First-principles data

Compound	Symmetry	Case	Theory	Remark	Result	experimental value
magnesium metasilicate post-perovskite	Cmcm, No. 63	-	LAK	-	calculated largest gap near EF 6.335 eV; calculated energy separation between the highest filled and lowest empty states 6.335 eV	MgSiO3 (enstatite, Pbca): band gap = 8.8 eV (300 K, normal-incidence specular reflectance)
F3In2	P-1, No. 2	Br-on-F substitution (Br(F)) (site 3 of 3), 1 in 18	mBEEF	-	calculated largest gap near EF 0.723 eV; calculated energy separation between the highest filled and lowest empty states 0.723 eV	-
wurtzite-stannite copper zinc silicon selenide	-	Pb-on-Zn substitution (Pb(Zn)), 1 in 4	DD-RSH-CAM	-	calculated largest gap near EF 2.118 eV; calculated energy separation between the highest filled and lowest empty states 2.118 eV	undoped Cu2ZnSiSe4 (wurtz-stannite, Pmn21): band gap = 2.2 eV (300 K, indirect)
P3SbSn2Zn2	C2, No. 5	Li-on-Zn substitution (Li(Zn)), 25% Li	HSE	-	calculated largest gap near EF 0.976 eV; calculated energy separation between the highest filled and lowest empty states 0.000 eV	-
β-lithium iron phosphate	-	Cu-on-Fe substitution (Cu(Fe)), 1 in 4	HSE	-	calculated largest gap near EF 2.128 eV; calculated energy separation between the highest filled and lowest empty states 1.179 eV; cell spin magnetic moment 13 μB; maximum local spin moment 3.581 μB	-
K2TlSbCl6	R3	neutral K vacancy (site 2 of 2), 30-atom cell	mBEEF	doubtful: the moment doesn't fit the electron count, so bands are partly filled on this k-mesh	calculated largest gap near EF 2.643 eV; calculated energy separation between the highest filled and lowest empty states 0.000 eV	-
Cd6HgTe7	R3m, No. 160	neutral Cd antisite on the Te site (Cd(Te)) (site 2 of 7), 42-atom cell	HSE	doubtful	calculated largest gap near EF 0.572 eV	-
AlAs4B3	R3m, No. 160	Te-on-As substitution (Te(As)) (site 4 of 4), 1 in 16	HSE	-	calculated largest gap near EF 0.618 eV; calculated energy separation between the highest filled and lowest empty states 0.000 eV	-
tetragonal perovskite barium titanate	-	S-on-O substitution (S(O)) (next to 1 Ti), 16.7% S	rSCAN	doubtful: the cell's symmetry or starting geometry may have kept it from a lower structure	calculated largest gap near EF 0.739 eV; calculated energy separation between the highest filled and lowest empty states 0.739 eV	undoped BaTiO3 (perovskite, P4mm): band gap = 3.22 eV
H6K3Re	Fm-3m, No. 225	Sr-on-K substitution (Sr(K)) (6-fold site), 1 in 12	LAK	doubtful: the cells may differ in a second way, such as a distortion that only some of them made, so their differences needn't come from the stated change	calculated largest gap near EF 1.144 eV	-
Ca2O4Pt	Pbam, No. 55	neutral Pt antisite on the Ca site (Pt(Ca)), 28-atom cell	r2SCAN0	-	calculated largest gap near EF 3.214 eV; calculated energy separation between the highest filled and lowest empty states 3.214 eV	-
UPdCu4	F-43m	-	HSE	-	calculated largest gap near EF 0.461 eV; calculated energy separation between the highest filled and lowest empty states 0.461 eV	-
AlGaIn3Sb5	Imm2, No. 44	neutral Sb vacancy defect (v(Sb)) (site 4 of 5), 30-atom cell	HSE	-	calculated largest gap near EF 0.447 eV; calculated energy separation between the highest filled and lowest empty states 0.000 eV	-
HgKNaTe2	I-4m2, No. 119	neutral K vacancy defect (v(K)), 25-atom cell	HSE	-	calculated largest gap near EF 0.926 eV; calculated energy separation between the highest filled and lowest empty states 0.000 eV	-
wolframite-type indium vanadate	-	Mn-on-vanadium substitution (Mn(V)), 1 in 4	HSE	-	calculated largest gap near EF 1.901 eV; calculated energy separation between the highest filled and lowest empty states 0.783 eV; cell spin magnetic moment 2 μB; maximum local spin moment 2.617 μB	-
LaAgSeTe	P21/c	-	r2SCAN0	-	calculated largest gap near EF 2.119 eV; calculated energy separation between the highest filled and lowest empty states 2.119 eV	-